{"formula": "MoSe2", "case": "ultrathin sheet, biaxial in-plane strain ε = +1%", "xc": "Stillinger-Weber (force field)", "lowest optical phonon frequency at Γ (imaginary shown as negative) [cm^-1]": 166.6}
{"formula": "In4SbP3", "sg": "P-43m", "case": "biaxially strained by +2.4% in the (001) plane", "xc": "GFN1-xTB (tight binding)", "remark": "without LO-TO splitting", "maximum zone-center phonon frequency (no LO-TO splitting) [cm^-1]": 316}